| Compound | Case | Theory | Remark | Parent-crystal ΔE vs. bulk monoclinic (P21/c) [meV per cation] |
|---|---|---|---|---|
| a free-standing (011) film of 5 cation layers cut from non-polar orthorhombic (Pbcn) Hf0.5Zr0.5O2 | indexed on a 4.9 × 5.7 × 5.2 Å cell, Hf and Zr in alternate planes, bare | one-shot HSE06 on r²SCAN+rVV10 orbitals and geometries | not checked against measurements | 82.2 |
| free-standing ZrO2 slab (parent phase: polar orthorhombic Pca21, orientation: (111), cation layers: 5) | polarization along c, chlorine substituted for oxygen 2:1 on both surfaces, 1 O replaced per surface per 46 Å² cell | one-shot HSE06 on r²SCAN+rVV10 orbitals and geometries | not checked against measurements | 62.4 |
| slab model of the tetragonal HfO2 (112) surface (P42/nmc, free-standing, 7 cation layers) | clean slab, indexed to a 3.6 × 3.6 × 5.2 Å bulk cell | HSE06 on r²SCAN+rVV10 geometries | not checked against measurements | 154.7 |